Q: What does r2SCAN give for BiFeS (#14)?
A: The net magnetic moment μ is 0.00 μB per atom.

Task: estimate the PBEsol with the coupling to phonons result for BaIr₂P₂ (#139).
Answer: Sommerfeld coefficient 9.60 mJ/(mol K²)

Q: What does PBEsol give for YNi₂Al₃ (#191)?
A: The line resistivity at 8 nm linewidth and 300 K (square cross-section) is 22.3 μΩ cm.

Q: What does r2SCAN+D3 give for SbAsBr₆ (#146)?
A: The net magnetic moment μ is 0.00 μB per atom.

Task: estimate the r2SCAN+rVV10 result for Si₂TeO₇ (#2).
Answer: frequency of the strongest IR mode between 770 and 1250 cm⁻¹ 912 cm-1, intensity of the strongest IR band in the 770–1250 cm⁻¹ region relative to the total IR intensity at all frequencies 24 %, IR intensity of the strongest mode between 770 and 1250 cm⁻¹ 1986 km/mol per formula unit and volume-normalized sum of IR mode intensities from 770 to 1250 cm⁻¹ 47.86 km/mol per Å³

Task: estimate the r2SCAN result for NaGaS₂ (#15).
Answer: volumetric mass density 2.99 g cm⁻³, E_hull (compound itself excluded from the hull) -30 meV/atom and cohesive energy (E_coh) 3.59 eV/atom

Task: estimate the vdW-DF3-opt2 result for cubic potassium cadmium fluoride.
Answer: enthalpy of formation -2.53 eV/atom

Q: What does r2SCAN give for Dy2CuAs2 (P63/mmc)?
A: The volumetric mass density is 8.61 g cm⁻³ and the N(E_F) is 0.303 per eV per atom.